Calculated properties

## InAlS3 (Cm), -2% uniaxial strain along [010]
revPBE+D3(BJ) results
computed minimum vertical band gap: 1.660 eV